Simulation summary

compound & system & method & remark & Bader charge on the reacting C in the TS [e] & Bader charge on the reacting Cl in the TS [e] \\
\hline
diamond(111), with one H on each top C atom & etch step (*C)3CH + HCl(g) → (*C)3CCl + H2(g) (HCl replacing H), 0.88 nm² cell & r²SCAN+rVV10 & the saddle may be that of another motion; charges from the smooth valence density & -0.04 & -0.73 \\